Calculated properties

Crystal & Space group & System & Method & Remark & Result \\
\hline
O-vacancy defect near the interface of an amorphous HfO$_2$ film on amorphous InGaZnO$_4$ & - & distance to interface 2 = 0.1 Å, in a-InGaZnO$_4$, nearest neighbors 2 × Hf, 1 × In, 1 × Zn & TASK & one site in one model; shallow levels aren't counted; a nearby site is lower; a lower state of another sort isn't counted; a lower structure may be missing & charge state stable throughout the band gap of amorphous InGaZnO$_4$ 2 e \\
tetragonal (P42/nmc) Hf$_{0.5}$Zr$_{0.5}$O$_2$:La with La at a cation-site fraction of 6.25% and compensating V_O at an O-site fraction of 1.56% & - & film constrained in plane to the (111) net of the polar phase, biaxially strained by +3%, own lowest-energy orientation, alloy modeled by one Hf$_{15}$Zr$_{15}$La$_2$O$_{63}$ SQS & DFT-LDA & not checked against measurements; the tetragonal cell is distorted, and is tetragonal only on average & ε$_∞$ (mean) 5.28 \\
wurtzite-structure GaN with 8.33% of its cation sites occupied by Gd & - & (0001) film, +1% epitaxial strain, one Ga$_{44}$Gd$_4$N$_{48}$ SQS supercell & r²SCAN & not checked against measurements & static dielectric tensor component ε$_{11}$ = ε$_{22}$ at constant strain (3 ∥ c) 10.60; static dielectric tensor component ε$_{33}$ at fixed strain 11.93 \\
the reaction BNB* → BN* + B* on Ru(0001) & - & - & r²SCAN+rVV10//rev-vdW-DF2 & the same calculation in rev-vdW-DF2 missed its lab check & barrier height from the adsorbed reactant to the transition state 1.65 eV \\
aqueous equilibrium [Ca(OH)(H2O)6]⁺ + H2O ⇌ [Ca(OH)2(H2O)6] + H⁺ & - & - & PBE0-D3(BJ)/SMD//B3LYP-D4 with no outer waters and a literature proton hydration energy & the same calculation in ωB97M-V/SMD missed its lab check; the method's mean absolute error on like measurements is 4.1 log units & acidity constant pK_a at 25 °C 17.3 \\
zinc blende AlAs & No. 216 & vanadium on the aluminum site, neutral defect with 2 unpaired electrons, concentration 1 × 10²⁰ cm⁻³ & r²SCAN + T-matrix and Boltzmann transport & this method missed its lab check; leaves out scattering by the defect's spin or reorientation & average phonon-defect relaxation rate 1/τ at 0.5 THz, mass mismatch only 0.0016 ns⁻¹; average phonon-defect relaxation rate 1/τ at 1 THz, mass mismatch only 0.030 ns⁻¹; average phonon-defect relaxation rate 1/τ at 1.5 THz, mass mismatch only 0.20 ns⁻¹; average phonon-defect relaxation rate 1/τ at 2 THz, mass mismatch only 1.1 ns⁻¹; average phonon-defect relaxation rate 1/τ at 3 THz, mass mismatch only 8.9 ns⁻¹; average phonon-defect relaxation rate 1/τ at 4 THz, mass mismatch only 5.7 ns⁻¹ \\
amorphous Al2O3 with 7.2 OH per nm² & - & reaction O-H* + HfCl4 → O-HfCl3* + HCl, 1.11 nm² cell & HSE06-D3(BJ)//r²SCAN+rVV10 & r2SCAN+rVV10 missed its lab check on barriers; includes a surface proton's move; one patch of a glass that a learned potential made; other bonds change too; the saddle may be that of another motion; the slab has a lower form & reaction barrier from the adsorbed state 0.89 eV \\
gaseous GaMe2(CH2tBu)⁻ & - & doublet, anion of: dimethyl(neopentyl)gallium & ωB97X-D3(BJ) & the ion is at best metastable & net Hirshfeld charge on the Ga atom 0.08 e; Hirshfeld charge on each CH3 ligand -0.34 e; Hirshfeld charge on the neopentyl ligand -0.41 e; net Hirshfeld spin population at the Ga site 0.67; Hirshfeld spin population per CH3 ligand 0.09; Hirshfeld spin population on the neopentyl ligand 0.15 \\